First-principles data

La$_{3}$Si$_{4}$ [Immm]; r2SCAN; real part of the dielectric function at 633 nm: 1.1; imaginary relative permittivity (2nk) at 633 nm: 16
Y$_{4}$GeS$_{3}$ [I4/mmm]; r2SCAN; real part of the dielectric function at 633 nm: 3.2; imaginary relative permittivity (2nk) at 633 nm: 5.0
Co$_{3}$Al [Fm$\bar{3}$m]; r2SCAN; real part of the dielectric function at 633 nm: -18; imaginary relative permittivity (2nk) at 633 nm: 15
Sr2In3Sn [Cm]; r2SCAN; real part of the dielectric function at 633 nm: 8.7; imaginary relative permittivity (2nk) at 633 nm: 26
YMg$_{16}$Al$_{12}$ [I$\bar{4}$3m]; r2SCAN; real part of the dielectric function at 633 nm: -34; imaginary relative permittivity (2nk) at 633 nm: 29
MgIrZn$_{4}$ [P6/mmm]; r2SCAN; real part of the dielectric function at 633 nm: -11; imaginary relative permittivity (2nk) at 633 nm: 19
NbZnGaAl [I$\bar{4}$m2]; r2SCAN; real part of the dielectric function at 633 nm: 12; imaginary relative permittivity (2nk) at 633 nm: 19
SrMg$_{6}$Ag$_{4}$ [P$\bar{6}$m2]; r2SCAN; real part of the dielectric function at 633 nm: -17; imaginary relative permittivity (2nk) at 633 nm: 7.2
CaYIn$_{2}$ [P4/mmm]; r2SCAN; real part of the dielectric function at 633 nm: 0.13; imaginary relative permittivity (2nk) at 633 nm: 26
Ca$_{2}$Zn$_{15}$In$_{2}$ [R$\bar{3}$m]; r2SCAN; real part of the dielectric function at 633 nm: -16; imaginary relative permittivity (2nk) at 633 nm: 40
CsTl$_{4}$Sb$_{2}$ [Cmmm]; r2SCAN+rVV10; real part of the dielectric function at 633 nm: -5.1; imaginary relative permittivity (2nk) at 633 nm: 21
Ca3Zn4In2 [C2/m]; r2SCAN; real part of the dielectric function at 633 nm: -13; imaginary relative permittivity (2nk) at 633 nm: 15
Zr3NiGe3 [C2/m]; r2SCAN; real part of the dielectric function at 633 nm: 4.4; imaginary relative permittivity (2nk) at 633 nm: 19
Fe$_{2}$PtAu [P4/mmm]; r2SCAN; real part of the dielectric function at 633 nm: -9.4; imaginary relative permittivity (2nk) at 633 nm: 22
Mg$_{4}$Ni$_{5}$Sb$_{4}$ [R3m]; r2SCAN; real part of the dielectric function at 633 nm: 3.6; imaginary relative permittivity (2nk) at 633 nm: 6.7
Mg$_{5}$Cu [C2/m]; r2SCAN; real part of the dielectric function at 633 nm: -32; imaginary relative permittivity (2nk) at 633 nm: 14
LaCu4P3 [P4/mmm]; r2SCAN; real part of the dielectric function at 633 nm: -2.9; imaginary relative permittivity (2nk) at 633 nm: 8.5
Zr$_{3}$IrGa$_{5}$ [P$\bar{6}$2m]; r2SCAN; real part of the dielectric function at 633 nm: 12; imaginary relative permittivity (2nk) at 633 nm: 24
Y$_{3}$Ag$_{4}$Zn$_{4}$ [Immm]; r2SCAN; real part of the dielectric function at 633 nm: -10; imaginary relative permittivity (2nk) at 633 nm: 9.5
NiAgZn$_{2}$ [P4/mmm]; r2SCAN; real part of the dielectric function at 633 nm: -9.3; imaginary relative permittivity (2nk) at 633 nm: 9.1
CaPd$_{2}$Sn [Pmmn]; r2SCAN; real part of the dielectric function at 633 nm: -7.2; imaginary relative permittivity (2nk) at 633 nm: 11
Ti$_{4}$Au$_{2}$CN [P$\bar{3}$m1]; r2SCAN; real part of the dielectric function at 633 nm: 0.43; imaginary relative permittivity (2nk) at 633 nm: 17
Ca$_{2}$AuZn$_{4}$Ge$_{3}$ [P$\bar{4}$m2]; r2SCAN; real part of the dielectric function at 633 nm: 6.2; imaginary relative permittivity (2nk) at 633 nm: 16
ZrCuGeAs [P4/nmm]; r2SCAN; real part of the dielectric function at 633 nm: 7.1; imaginary relative permittivity (2nk) at 633 nm: 19
La$_{4}$PTe$_{3}$ [I4/mmm]; r2SCAN+rVV10; real part of the dielectric function at 633 nm: 3.7; imaginary relative permittivity (2nk) at 633 nm: 2.5
Ti$_{6}$GeN [R$\bar{3}$m]; r2SCAN; real part of the dielectric function at 633 nm: 8.8; imaginary relative permittivity (2nk) at 633 nm: 29
InZr$_{4}$Se$_{8}$ [R$\bar{3}$m]; r2SCAN+rVV10; real part of the dielectric function at 633 nm: 11; imaginary relative permittivity (2nk) at 633 nm: 8.3
MgHfRhZn [F$\bar{4}$3m]; r2SCAN; real part of the dielectric function at 633 nm: 0.75; imaginary relative permittivity (2nk) at 633 nm: 7.2
AcRh$_{2}$Al$_{5}$ [Immm]; r2SCAN; real part of the dielectric function at 633 nm: -4.1; imaginary relative permittivity (2nk) at 633 nm: 13
PdAuBi4 [I4/mcm]; r2SCAN+rVV10; real part of the dielectric function at 633 nm: -7.7; imaginary relative permittivity (2nk) at 633 nm: 31
Sc2Mg2Ag [I4/mmm]; r2SCAN; real part of the dielectric function at 633 nm: -7.8; imaginary relative permittivity (2nk) at 633 nm: 14
YMg3Pt [P21/m]; r2SCAN; real part of the dielectric function at 633 nm: -9.9; imaginary relative permittivity (2nk) at 633 nm: 18